First-principles data

PBEsol ΔSCF on r2SCAN+rVV10 geometries predicts that a surface Zn atom (bonded to 3 O, and to O of the adsorbate; 0.9 Å below the adsorbate-free surface's top heavy atom) beside the adsorbed product of the step O-AlMeCl* + H2O → O-AlCl(OH)* + CH4 (earlier: AlMe2Cl monomer binds at O-H and loses Me as CH4) on amorphous InGaZnO4 with 6.9 OH groups/nm² (surface coverage 0.86 nm⁻²) (remark: its lab check passed, but had no case like this; one small patch, and a learned potential made the glass; the surface is metastable, as it has a lower form; its calibration, in a metal, may not carry over; the product may have lower forms) has a Zn 2p3/2 binding energy (referenced to the vacuum level of the adsorbate-free surface, calibrated to one measured line) of 1026.38 eV.